DFT results

| crystal | symmetry | measured | theory | lowest optical-branch frequency at the BZ center (negative for an imaginary mode) [cm-1] | basal-plane resistivity due to electron-phonon scattering at 300 K [μΩ·cm] | phonon-limited resistivity along the c axis at 300 K [μΩ·cm] | electron-phonon interaction constant lambda | electron mean free path (EMFP) at 300 K [nm] |
|---|---|---|---|---|---|---|---|---|
| alpha-ThSi2-type LaSi2 | I4_1/amd, tetragonal | resistivity 274 μΩ cm (298 K), resistivity 236 μΩ cm (tetragonal) | r2SCAN meta-GGA | 106.7 | 20.29 | 22.46 | 0.470 | 7.641 |